- rhombohedral CrTiSiN (space group R3m): r²SCAN+rVV10 (remark: doubtful: it includes the strain energy of another functional's geometry) ΔH$_f$ -0.8 eV/atom